DFT results

triclinic C19H10BrCl3O [P-1, no. 2] / r²SCAN+rVV10 / volume: 12.1 Å³ per atom
rhombohedral Ni14MgCa3 [R3m, no. 160] / r²SCAN / volume: 13.6 Å³ per atom
trigonal Bi2AcCs3O6 [P-3m1, no. 164] / r²SCAN+rVV10 / volume: 24.2 Å³ per atom
rhombohedral Pu3PbK3Se8 [R-3m, no. 166] / r²SCAN+rVV10 / volume: 31.1 Å³ per atom